Simulation summary

## anticotunnite dilithium oxide(010) surface, slab thickness = 4.6 Å
hybrid DFT (HSE06) results
conduction band minimum below the vacuum level: 1.0 eV

## tetragonal Ag2HgGeSe4(100) surface [I-42m], slab thickness = 5.9 Å
hybrid DFT (HSE06) results
conduction band minimum below the vacuum level: 4.3 eV